At the RPBE level, Co diffusion along the Σ13 (31-40)[0001] symmetric tilt grain boundary in hcp Ru (remark: the same calculation in r2SCAN missed its lab check) shows a migration energy of the Co–vacancy pair on Ru sites along [0001] of 1.47 eV, a migration energy of the Co–vacancy pair on Ru sites along [5-720] of 1.80 eV, an Em of the Co interstitial/interstitialcy along [0001] of 1.64 eV and an Em of the Co interstitial/interstitialcy along [5-720] of 1.81 eV.